Task: estimate the optPBE-vdW result for Se-site Te (6-fold site) in scandium zirconium selenide Sc6ZrSe8 [#139] (site fraction 1/16).
Answer: density of states within about 0.4 eV of the Fermi level 0.606 states/eV per atom

Q: What does r2SCAN give for Li substituting for Ag (site 3 of 3) in Ca2Ag4ZnAl3 [P-4m2] (1 in 16) (remark: doubtful: the cells may differ in a second way, such as a distortion that only some of them made, so their differences needn't come from the stated change)?
A: The density of states within about 0.4 eV of the Fermi level is 0.467 states/eV per atom.

Task: estimate the rVV10 result for MoReS2Te2 [#156].
Answer: density of states within about 0.4 eV of the Fermi level 0.536 states/eV per atom

Q: What does r2SCAN give for La-site Zr (3-fold site) in lanthanum platinum telluride La7Pt2Te2 [#44] (site fraction 1/21)?
A: The density of states within about 0.4 eV of the Fermi level is 1.001 states/eV per atom.

Q: What does BEEF-vdW give for the strontium platinum nickel germanide Sr2Pt4NiGe3 [#115]?
A: The density of states within about 0.4 eV of the Fermi level is 0.700 states/eV per atom.

Q: What does HISS give for a sheet of VTaCSe2?
A: The density of states within about 0.4 eV of the Fermi level is 0.204 states/eV per atom.

Task: estimate the r²SCAN+rVV10 result for the scandium hafnium cobalt silicide ScHf2Co4Si4 [#12].
Answer: density of states within about 0.4 eV of the Fermi level 0.593 states/eV per atom

Q: What does rVV10 give for Al-site Li in Cu2Sb-type MnAlGe [#129] (site fraction 1/8)?
A: The density of states within about 0.4 eV of the Fermi level is 0.377 states/eV per atom, the spin polarisation near the Fermi level is -6.12 %, the net spin moment of the cell is 15.39 μB and the largest spin moment on one atom is 1.995 μB.

Task: estimate the vdW-DF-cx result for a neutral vacant Ca site in CaRh2GeP [#107] (supercell size: 25 atoms).
Answer: density of states within about 0.4 eV of the Fermi level 0.458 states/eV per atom

Q: What does r2SCAN give for the platinum bismuth selenide PtBiSe [#31] (remark: doubtful: the average over energy may be far from the value at the Fermi level itself, and can even change the other way)?
A: The density of states within about 0.4 eV of the Fermi level is 0.445 states/eV per atom.

Task: estimate the r2SCAN result for Hf-site Mo in HfPdSn intermetallic [#186] (site fraction 1/12).
Answer: density of states within about 0.4 eV of the Fermi level 0.296 states/eV per atom

Q: What does r2SCAN give for Ni-site Pt (site 1 of 2) in zirconium nickel phosphide Zr2Ni2P3 [#2] (site fraction 1/8)?
A: The density of states within about 0.4 eV of the Fermi level is 0.424 states/eV per atom.

Task: estimate the HSE06 result for a neutral vacant Ir site (next to 5 Al, 4 Cu, 2 Ir and 1 Mo) in MoIr4Cu3Al4 intermetallic [#5] (supercell size: 36 atoms).
Answer: density of states within about 0.4 eV of the Fermi level 0.363 states/eV per atom

Q: What does r2SCAN give for the indium hafnium zirconium nitride InHf2Zr3N4 [#12]?
A: The density of states within about 0.4 eV of the Fermi level is 0.455 states/eV per atom and the energy of mixing from InHf5N4 and InZr5N4 in the C2/m structure is -7.408 meV/atom.

Q: What does WC give for Y4CS3 [I4/mmm]?
A: The density of states within about 0.4 eV of the Fermi level is 0.300 states/eV per atom.

Q: What does PBEsol give for a neutral Ti-on-Pd antisite (5-fold site) in Sr2TiPd3As4 [P-4m2] (40-atom cell)?
A: The density of states within about 0.4 eV of the Fermi level is 0.541 states/eV per atom.